1. CoCp2 adsorbed on hydroxylated hexagonal La2O3(0001), with 10.0 OH per nm², undissociated, 0.83 molecules/nm²: r²SCAN+rVV10 (remark: one of several forms of this termination; the surface is metastable, as it has a lower form) d_min(C_ads-La_surf) 3.49 angstrom, largest change in Co–C bond distance upon adsorption -0.069 angstrom, maximum adsorption-induced C–C bond length change 0.037 angstrom, largest change in C–H bond distance upon adsorption 0.010 angstrom